First-principles data

With r2SCAN meta-GGA, we obtain for the lead cadmium tin sulfide Pb2CdSn2S5 [R3m] a ΔE_f of -0.56 eV per atom.
With mBJ, we obtain for indium monosulfide [Pnnm] (+3.38% [010]/[100] shear strain) a median optical transition energy of 5.090 eV.
Calculations on Ge2H2S3 [R-3] (biaxially strained by -1.5% in the (0001) plane) with GW (G0W0@r²SCAN) yield a calculated minimum direct band gap of 4.669 eV.
With r²SCAN+D3(BJ), we obtain for the titanium molybdenum rhenium sulfide TiMoReS6 [Cm] a ΔE_f of -1.07 eV per atom.